According to HSE06, a nearest-neighbor Cd(Ga)–Mn(Ga) pair in wurtzite gallium(III) nitride in P6_3mc (charge +1, spin 1, about Cs symmetry, nucleus: Ga with 4 N at 1.88 to 2.05 Å, 3.26 Å from the atom with the most spin, mean of 2 alike) (remark: the isotropic part lacks core polarization) has a principal ⁶⁹Ga hyperfine value (smallest in size) of 23.2 MHz, a principal ⁶⁹Ga hyperfine value (middle in size) of 23.4 MHz and a principal ⁶⁹Ga hyperfine value (largest in size) of 28.0 MHz.